Simulation summary

When a Ga atom (neighbours O at 1.81, 1.82 and 1.85 Å; H at 1.65 Å; nearest metal In at 3.21 Å; 1.65 Å from the defect) at an O vacancy holding one H (charge +1; as H on metal; the missing O was bonded to 2 In and 1 Ga; nearest metals Ga at 1.9 Å, In at 2.1 Å, In at 2.7 Å, In at 3.3 Å and In at 3.5 Å) in In-Ga-O in the amorphous phase (In:Ga at. ratio 2:1) is calculated with r²SCAN (remark: not checked against measurements; a learned potential made the glass; without the cell's charged background, about 0.2 eV higher per unit of positive charge; with the core hole its sign may differ), the initial-state ΔBE(Ga 1s) vs. the Ga mean in the defect-free film is 0.21 eV and the change in the atom's initial-state Ga 1s binding energy on introducing the defect is 0.57 eV.

We ran optB88-vdW//rev-vdW-DF2 on the surface reaction Ir(CH2CHCH2)2_ads → Ir(CH2CHCH2)(CH2CHCH)_ads + H_ads on single-crystal Ir(100) (remark: the same calculation in rev-vdW-DF2 missed its lab check) and found that its barrier height from the adsorbed reactant to the transition state is 0.45 eV.

We ran HSE06 on diffusion of Al-site Ga via Al vacancies in zinc-blende aluminum arsenide (path: the lowest for long-range travel, charge -3) (remark: a rival form or path lies close; not checked against measurements) and found that its lowest principal component of the activation elastic dipole tensor, transition state minus the orientation average of the ground state (positive if the crystal expands) is -3.4 eV, its middle principal value of the elastic dipole difference between the transition state and the orientational average of the ground state, positive for expansion is -1.4 eV and its largest principal value of the saddle-point elastic dipole tensor relative to the orientationally averaged ground-state dipole tensor (positive for lattice expansion) is 4.4 eV.

We ran PBEsol on HSE06 geometries on Li on a lattice site in diamond (carbon) (charge +1, spin 1, about C3v symmetry, nucleus: Li with 10 C at 1.73 to 2.43 Å, part of the defect, 1.73 Å from the atom with the most spin) (remark: may be spin-contaminated) and found that its ⁷Li isotropic hyperfine coupling constant is 20.0 MHz, its anisotropic ⁷Li hyperfine constant b (A∥ = a + 2b) is -4.76 MHz, its C_Q(⁷Li) is -0.15 MHz and its spin-up minus spin-down electron count in the atom's Voronoi cell is 0.182 electrons.